Computed values

AgAl7 (space group R-3m, no. 166)
functional: r²SCAN
length of lattice vector a: 2.856 Å
c: 54.70 Å

Sc3RuPt2 (space group P4/mmm, no. 123)
functional: r²SCAN
length of lattice vector a: 3.307 Å
c: 9.391 Å